Calculated properties

Q: What does rev-vdW-DF2 give for Ti2MoCu [P4/mmm, #123]?
A: The density of states within about 0.2 eV of the Fermi level is 0.977 states/eV per atom and the mean Fermi velocity is 3.156 10⁵ m/s.

Q: What does DFT (PBEsol) give for AuCu3-type YTl3 [Pm-3m]?
A: The density of states within about 0.2 eV of the Fermi level is 0.505 states/eV per atom, the mean Fermi velocity is 6.865 10⁵ m/s, the shear modulus (Hill average) is 20.94 GPa, the Young's modulus (Hill average) is 56.00 GPa, the elastic constant C11 is 78.75 GPa and the elastic constant C12 is 46.75 GPa.

Task: estimate the MS0 result for V2NbFe [P4/mmm, #123] (remark: doubtful).
Answer: density of states within about 0.2 eV of the Fermi level 0.749 states/eV per atom, mean Fermi velocity 3.712 10⁵ m/s, spin polarisation near the Fermi level -22.36 % and largest spin moment on one atom 2.228 μB

Task: estimate the r2SCAN meta-GGA result for NbCu2Pt [P4/mmm, #123] (on the lattice of NbRu2Pt).
Answer: density of states within about 0.2 eV of the Fermi level 1.333 states/eV per atom, mean Fermi velocity 2.598 10⁵ m/s, Drude plasma energy (mean over directions) 4.994 eV, Drude plasma energy (in the basal plane) 5.386 eV, Drude plasma energy (along c) 4.100 eV and resistivity times mean free path, ρλ (mean over directions) 7.013 10⁻¹⁶ Ω m²

Q: What does vdW-DF give for TiPtRhZn [I-4m2, #119]?
A: The density of states within about 0.2 eV of the Fermi level is 0.382 states/eV per atom and the mean Fermi velocity is 5.181 10⁵ m/s.

Q: What does MS2 give for AgCu [P63/mmc]?
A: The density of states within about 0.2 eV of the Fermi level is 0.263 states/eV per atom and the mean Fermi velocity is 7.884 10⁵ m/s.

Q: What does PBEsol+SOC give for MgZrNi4 [F-43m]?
A: The density of states within about 0.2 eV of the Fermi level is 0.608 states/eV per atom.

Q: What does rev-vdW-DF2 give for VSn2S2Se4 [P3m1] (on the lattice of TaSn2S2Se4)?
A: The density of states within about 0.2 eV of the Fermi level is 0.496 states/eV per atom, the spin polarisation near the Fermi level is 73.43 % and the largest spin moment on one atom is 1.368 μB.

Task: estimate the HSE06 hybrid DFT result for VIr2Rh [P4/mmm, #123] (+1% biaxial strain in the (110) plane).
Answer: density of states within about 0.2 eV of the Fermi level 0.348 states/eV per atom, mean Fermi velocity 6.487 10⁵ m/s, energy relative to the unstrained cell 6.243 meV/atom and mean in-plane stress, positive in tension 7.232 GPa

Task: estimate the r2SCAN meta-GGA result for platinum monoboride [P-3m1, #164].
Answer: density of states within about 0.2 eV of the Fermi level 0.086 states/eV per atom, Drude plasma energy (mean over directions) 3.353 eV, Drude plasma energy (in the basal plane) 3.845 eV, Drude plasma energy (along c) 2.039 eV, resistivity times mean free path, ρλ (mean over directions) 33.96 10⁻¹⁶ Ω m² and resistivity times mean free path, ρλ (in the basal plane) 25.65 10⁻¹⁶ Ω m²

Task: estimate the r2SCAN meta-GGA result for Zr3CN2 [Cm, #8].
Answer: density of states within about 0.2 eV of the Fermi level 0.485 states/eV per atom, Drude plasma energy (mean over directions) 3.393 eV and resistivity times mean free path, ρλ (mean over directions) 16.59 10⁻¹⁶ Ω m²

Q: What does rMGGAC give for IrAl2 [Fm-3m]?
A: The density of states within about 0.2 eV of the Fermi level is 0.417 states/eV per atom and the mean Fermi velocity is 8.708 10⁵ m/s.

Q: What does HSE06 hybrid DFT give for Zr6WPt [I4/mmm, #139] (on the lattice of Nb6WPt)?
A: The density of states within about 0.2 eV of the Fermi level is 0.776 states/eV per atom.

Task: estimate the r2SCAN meta-GGA result for Pt2AgCu5 [I4/mmm, #139].
Answer: density of states within about 0.2 eV of the Fermi level 0.341 states/eV per atom

Task: estimate the rMS-RPBEl result for WC-type ZrS [P-6m2].
Answer: density of states within about 0.2 eV of the Fermi level 0.089 states/eV per atom

Q: What does SG4 give for ordered Al0.5Ga0.5Pd [Cmcm, #63]?
A: The density of states within about 0.2 eV of the Fermi level is 0.338 states/eV per atom.